clean (0001) surface of β-Si3N4, surface N atom (bonded to 2 Si, and to Al of the adsorbate; 0.4 Å below the adsorbate-free surface's top heavy atom; one of 3 alike) beside reacted AlMe3 (split into Al (on N) and 3 × CH3 (on Si)), adsorbed at a surface density of 0.67 × 10¹⁴ per cm² | HSE06 ΔSCF on r2SCAN+rVV10 geometries (remark: its lab check passed, but had no case like this; the surface is metastable, as it has a lower form; other products may be lower) | core-level N 1s binding energy (from the vacuum level of the adsorbate-free surface, calibrated to one measured line): 402.57 eV | core-level N 1s binding-energy shift (relative to the substrate's own line): -0.09 eV
hcp lead (P63/mmc) | DFT-PBEsol (remark: not checked against measurements; the phonons aren't converged; the lattice has imaginary phonons at 295 K in one or more functionals) | product ρλ of resistivity and mean free path (constant mean free path, along a): 8.71 ×10⁻¹⁶ Ω m² | product ρλ of resistivity and mean free path (constant mean free path, along c): 7.62 ×10⁻¹⁶ Ω m² | product ρλ of resistivity and mean free path (constant mean free path, averaged over directions): 8.31 ×10⁻¹⁶ Ω m²
O dangling bond (backed by one Si) with Cl in place of the O near the interface of SiO2 on Si(001) (model 3), 5.4 Å deep in a-SiO2, measured from interface 1 | DFT-HSE06 (remark: one site in one model; shallow levels aren't counted) | stable charge across the gap of Si: 0.00 e
gas-phase dissociative ionization e⁻ + InH(NEt2) → InH + NEt2⁺ (rearranged) + 2 e⁻ | r2SCAN-D4//ωB97X-D3(BJ) (remark: not checked against measurements) | thermochemical threshold energy at 0 K: 6.34 eV
NH3* + Cl* -> NH2* + HCl* on Al/Sc-terminated Al3Sc (111) | harmonic transition-state theory on r2SCAN+rVV10//rev-vdW-DF2 (remark: the same calculation in rev-vdW-DF2 missed its lab check on barriers) | log10 of the forward rate constant in s⁻¹ (200 °C, per site at unit coverages): -3.5 | log10 of the forward rate constant in s⁻¹ (300 °C, per site at unit coverages): -0.9 | log10 of the forward rate constant in s⁻¹ (400 °C, per site at unit coverages): 1.0 | log10 of the backward rate constant in s⁻¹ (300 °C, per site at unit coverages): 9.9
bare (0001) face of ruthenium, isopropoxodimethylaluminium adsorbed on a full inhibitor layer of bis(dimethylamino)dimethylsilane (bound by SiMe2(NMe2)2 → SiC6H17N2* + ½ H2; 1.9 per nm²), in-plane cell area 1.57 nm² | transition-state theory on rev-vdW-DF2//r2SCAN+rVV10 (remark: not checked against measurements; with estimated vibrations) | Arrhenius activation energy of molecular desorption (250 °C): 1.03 eV | log10 of the rate constant of molecular desorption in s⁻¹ (150 °C): 7.3 | log10 of the rate constant of molecular desorption in s⁻¹ (250 °C): 9.7 | log10 of the rate constant of molecular desorption in s⁻¹ (350 °C): 11.2
electron-attachment-induced cleavage of vapor-phase NH2Cl into neutral NH2 and the atomic chlorine anion | PBE0-D3(BJ)//ωB97X-D3(BJ) (remark: not checked against measurements) | thermochemical threshold energy at 0 K: -0.96 eV
I-loss channel forming SiClBrI⁻ in DEA to gaseous SiClBrI2 | CCSD(T)//ωB97X-D3(BJ) (remark: not checked against measurements) | thermochemical threshold energy at 0 K: -0.22 eV
F⁻-mediated aqueous-phase reaction of H2O with the silicon cluster model SiH2(SiH3)-SiH3 that breaks the Si–Si bond, 3 extra explicit H2O, [etchant] = 1 M, direct route, no adduct | ωB97M-V/C-PCM//B3LYP-D4 (remark: this method missed its lab check; rough, as its top isn't a saddle) | Gibbs energy barrier at 25 °C (largest rise from the reactants or any minimum reached first): 100.8 kJ/mol | log10 of the Eyring rate per bond in s⁻¹ (25 °C, 1 mol/L of etchant): -4.9
Pb at the Σ5 symmetric tilt grain boundary on the (310) plane with [001] tilt axis in fcc Au, one segregated atom for every 0.54 nm² of boundary | DFT-PBEsol (remark: the same calculation in r2SCAN missed its lab check) | segregation energy from a substitutional site in bulk Au (negative if bound) (most stable site): -1.03 eV
gas-phase reaction Sr(OiPr)2 → Sr(OH)(OiPr) + propene | transition-state theory on r2SCAN-D4//PBE0-D3(BJ) (remark: not checked against measurements) | log10 of the high-pressure rate constant in s⁻¹ (200 °C): -14.5 | log10 of the high-pressure rate constant in s⁻¹ (300 °C): -9.6 | log10 of the high-pressure rate constant in s⁻¹ (400 °C): -6.2
oxygen interstitial (O_i) in amorphous In-Zn oxide with In:Zn = 1:2, site optimized at q = 0 to a peroxide unit, with Zn neighbors 2.04, 2.05 and 2.11 Å from one O and 2.01 and 2.02 Å from the other | DFT-r2SCAN (remark: a learned potential made the glass; not checked against measurements, and a related check on crystals missed; the RPA puts such levels lower in energy; one site in one model; in a larger cell the conduction band may take its electrons) | transition level below conduction band (0/-2): 0.14 eV
bare, unpassivated NiSi(010) (space group No. 62, Pnma setting, b shortest), surface Ni atom (bonded to 5 Si, and to Cl and Ti of the adsorbate; 0.3 Å above the adsorbate-free surface's top heavy atom) beside reacted TiCl4 (split into Cl3Ti (on Ni and Si) and Cl (on Si)), adsorbed at a surface density of 0.89 × 10¹⁴ per cm² | r2SCAN ΔSCF on r2SCAN+rVV10 geometries (remark: its lab check passed, but had no case like this; the thin slab distorts; the surface is metastable, as it has a lower form; other products may be lower) | core-level Ni 2p3/2 binding-energy shift (relative to the substrate's own line): -0.97 eV | initial-state part of the Ni 2p3/2 shift (relative to the substrate's own line): -0.79 eV | final-state (screening) part of the Ni 2p3/2 shift (relative to the substrate's own line): -0.18 eV
H interstitial at Si3N4/polar Al0.25Ga0.75N interfaces, 1.4 Å into the amorphous Si3N4 from interface 1, the metal face, (0001), of Al0.25Ga0.75N against Si3N4, bonded to 1 N at charge +1, bonded to 1 Si at charge -1 | HISS (remark: one site in one model; the defect moves or rebonds away from this site; the same calculation in HSE06 missed its lab check) | transition level above valence band of Al0.25Ga0.75N (+1/-1): 3.57 eV
gaseous IrMeF2, name: difluoro(methyl)iridium | binary-encounter-Bethe (BEB) theory on Hartree-Fock orbitals with an ωB97M-V threshold (remark: not checked against measurements; Hartree-Fock's electronic state may differ from DFT's) | total electron-impact ionization cross section at 10 eV: 0.00360 Å² | total electron-impact ionization cross section at 12 eV: 0.123 Å² | total electron-impact ionization cross section at 15 eV: 0.623 Å² | total electron-impact ionization cross section at 20 eV: 2.20 Å² | total electron-impact ionization cross section at 30 eV: 5.24 Å² | total electron-impact ionization cross section at 50 eV: 8.14 Å²
gaseous tris(dimethylamido)(isopropyl)tin (Sn(iPr)(NMe2)3), C atom (bonded to 3 H and C; one of 2 alike), molecule in vacuo | r2SCAN+rVV10 | shortest bond length C-H: 1.09 Å | longest bond length C-H: 1.10 Å | bond length C-C: 1.53 Å
GeF4 + H2O dissociation channel of the isolated GeF4(OH2) molecule | r2SCAN-D4//ωB97X-D3(BJ) (remark: not checked against measurements) | bond dissociation energy at 0 K: 0.35 eV
an isolated pair of neutral Pd and Ta atoms, lowest electronic state found, relative to the separate atoms | scalar-relativistic MP2 (remark: not checked against measurements; lacks spin-orbit coupling, which matters here) | interaction energy (1.1 Å apart): 138.1 eV | interaction energy (1.2 Å apart): 83.67 eV | interaction energy (1.3 Å apart): 50.09 eV | interaction energy (1.4 Å apart): 28.99 eV | interaction energy (1.5 Å apart): 15.85 eV | interaction energy (1.6 Å apart): 7.754 eV
a shorted capacitor of wurtzite AlN (0001) between Ru(0001) electrodes, 12 cation planes thick, hcp Ru strained to fit the film, abrupt single-domain model, planes counted from the interface that the polarization points away from | r2SCAN+rVV10 (remark: not checked against measurements) | density of states at the Fermi level in cation plane 1: 0.0064 per eV per cation | density of states at the Fermi level in cation plane 2: 0.00060 per eV per cation | density of states at the Fermi level in cation plane 3: 6.1e-05 per eV per cation | density of states at the Fermi level in cation plane 4: 6.4e-06 per eV per cation | density of states at the Fermi level in cation plane 5: 6.8e-07 per eV per cation | density of states at the Fermi level in cation plane 6: 1.3e-07 per eV per cation
Al,Nb-codoped polar orthorhombic HfO2 (Pca2₁) with 12.5% Al and 12.5% Nb on the cation sites, zero pressure, one Hf24Al4Nb4O64 SQS | DFT (LDA) | mean static permittivity (at fixed strain): 23.5 | static permittivity along the long axis a (at fixed strain): 19.5 | static permittivity along b (at fixed strain): 25.9 | static permittivity along the polar axis c (at fixed strain): 25.1
α-alumina, Ga_Al center, N↑ − N↓ equivalent to 1 μB at q = +1 and 0 μB at q = 0 | DD-r2SCAN (remark: such values missed their lab check) | vertical emission energy if radiative (electron capture at charge +1): 7.20 eV | vertical photoionization energy (hole release from charge +1): 2.95 eV
amorphous InGaZnO4 of low density (5.53 g/cm³), O atom (neighbours Ga at 1.88 Å (which has 4 O), Zn at 1.96 Å (4 O), In at 2.40 Å (6 O), In at 2.41 Å (6 O)), defect-free, quenched sample 3, 1 eV broadening, energy scale calibrated to ZnO's measured peak | r2SCAN with half a core hole (remark: such values missed their lab check; a learned potential made the glass) | onset of the O K-edge absorption (where the cross-section reaches 0.25 Mb): 531.88 eV | centroid of the O K-edge absorption (over 528 to 548 eV): 538.61 eV | peak energy of the O K-edge absorption (1st of 2 peaks): 534.4 eV | peak energy of the O K-edge absorption (2nd of 2 peaks): 538.9 eV
a free-standing (100) film of 8 cation layers cut from polar orthorhombic (Pmn21) HfO2, indexed on a 3.4 × 5.1 × 3.8 Å cell, bare | one-shot HSE06 on r2SCAN+rVV10 orbitals and geometries (remark: this method missed its lab check; the k-mesh can miss a band edge) | ionisation energy (from the bulk band edge, mean of both faces): 6.50 eV
diamond cubic Si (Fd-3m), Pd on Si's site, charge +1, spin 1/2, about C3v symmetry, nucleus: Pd with 4 Si at 2.38 to 2.40 Å, part of the defect, 2.4 Å from the atom with the most spin | DD-PBE0 on HSE06 geometries (remark: transition-metal guests' couplings missed their lab check; the orbital term is left out, and may be large) | isotropic ¹⁰⁵Pd hyperfine coupling a: -1.61 MHz | axial ¹⁰⁵Pd hyperfine coupling b (A∥ = a + 2b): -21.5 MHz
a-Si:H supercell of composition H12Si108 (hydrogen atomic fraction 10%), reaction Si-Si + H2 → Si-H + H-Si of one molecule with one Si-Si bond, at a 2.36 Å bond chosen as representative, where the Si under attack is bound to 4 Si and the departing Si to 4 Si, the latter's back bonds at 88°, 102° and 111° to the bond | PBE0-D3(BJ) on r2SCAN+rVV10 geometries (remark: barely checked against measurements; a learned potential made the glass; other bonds change too; probably about 0.2 eV too low, to judge by coupled cluster on molecules) | activation barrier (from the molecule's lowest state beside the bond): 1.63 eV
gaseous InHBr⁺, singlet, cation of: bromohydridoindium | ωB97X-D3(BJ) | zero-point energy: 0.202 eV
RuCp2 adsorbed on bare α-quartz SiO2(0001), closed by siloxane bridges, not dissociated, surface concentration 0.70E14 cm-2 | HSE06-D3//r2SCAN+rVV10 (remark: not checked against measurements) | adsorption energy (negative if bound): -0.57 eV
pre-reaction complex of the gas-phase ligand exchange MoO2F2 + Al(CH3)3 → MoO2(CH3)F + Al(CH3)2F, S = 0 | ωB97M-V//ωB97X-D3(BJ) (remark: not checked against measurements) | enthalpy at 298 K relative to the separated reactants: -52.5 kJ/mol
m-Hf0.5Zr0.5O2 (001) slab in vacuum (P21/c, 6 cation layers), alternating Hf/Zr layers, NH substituted for O at 2 site(s) per 27 Å² cell on each side | r2SCAN+rVV10 (remark: not checked against measurements; sensitive to the arrangement of H) | mean cation Bader charge in cation layer 1 (counted from the face with the higher vacuum level): 2.53 e | mean cation Bader charge in cation layer 2 (counted from the face with the higher vacuum level): 2.61 e | mean cation Bader charge in cation layer 3 (counted from the face with the higher vacuum level): 2.66 e | mean cation Bader charge in cation layer 4 (counted from the face with the higher vacuum level): 2.66 e | mean cation Bader charge in cation layer 5 (counted from the face with the higher vacuum level): 2.63 e | mean cation Bader charge in cation layer 6 (counted from the face with the higher vacuum level): 2.52 e
4H hexagonal NdInO3, stress-free | DFT-PBEsol (remark: not checked against measurements; the 4H hexagonal cell is probably only metastable; the 4H hexagonal cell's phonons weren't tested) | energy relative to the perovskite phase: 505.6 meV per formula unit
wurtzite AlN(0001) thin-film capacitor with its top and bottom Mo(110) electrodes shorted together, MFM stack with abrupt interfaces, single-domain FE of 6 cation layers, BCC molybdenum strained to the FE lattice | LDA on r2SCAN+rVV10 geometries (remark: the same calculation in r2SCAN+rVV10 missed its lab check; the film is so thin that its interfaces distort its middle; includes any change in the interface's bonding) | change in the electron barrier on polarization switching (pointing away from the electrode minus toward it): -0.59 eV
single Pd adatom on a free-standing h-BN monolayer containing a single N vacancy | RPBE on r2SCAN+rVV10 geometries (remark: not checked against measurements) | barrier to pass through the sheet from where it lands (from above): 3.95 eV | barrier to pass through the sheet from where it lands (from below): 3.96 eV